alpha-quartz silica (P3₂21), complex of an As-for-Si substitution and a Ga-for-Si substitution, in its lowest form at each charge by HSEsol (remark: the pair may not be bound; not checked against measurements) => relaxation volume at charge -2, Fermi level at the top of the valence band 24.7 Å³, relaxation volume ΔV_rel of the -2 charge state, Fermi energy at the conduction band edge -8.6 Å³, strain derivative of the defect formation energy, dE_f/dε, for biaxial tension in the (001) plane, q = -2, EF at the VBM -58 meV/%, minimum ∂E_form/∂ε over orientations, uniaxial tension along [100] with lateral relaxation, charge state -2, Fermi level at Ev -42 meV/%, upper limit over orientations of the formation energy vs. tensile strain slope, uniaxial stress along [100], charge -2, Fermi energy at the valence band edge -5 meV/%